{"formula": "tetragonal Ti2PdZn", "sg": "I4/mmm", "xc": "PBEsol", "intrinsic resistivity at 300 K [μΩ·cm]": 23.6}